With r2SCAN+SOC, we obtain for neutral palladium on the silver site in Ag2Au9Pd (space group P4/mmm) (24-atom cell, from the pure elements) (remark: doubtful: it includes the strain energy of another functional's geometry) a formation energy of -0.19 eV.
With PET-OMAD-S (machine-learned potential), we obtain for neutral scandium on the zinc site (next to 3 Ca, 1 Mg, 4 Sc and 6 Zn) in Zn4Sc2MgCa (space group R-3m) (32-atom cell, from the pure elements) a formation energy of 1.36 eV.
Calculations on neutral hydrogen at an interstitial site in Ti2HfGeO8 (space group Pm) (24-atom cell, from the pure elements) with DFT-r2SCAN (remark: doubtful) yield a formation energy of 1.02 eV.
Calculations on neutral gallium on the phosphorus site (site 3 of 3) in Ga2In3P5 (space group C2) (30-atom cell, from the pure elements) with r2SCAN+D3(BJ)-ATM yield a formation energy of 2.74 eV.